Simulation summary

Compound  Symmetry  Case  Method  Surface energy [J/m2]
cubic TlBa2TaO6  Fm-3m  (210) face  DFT (r2SCAN)  1.13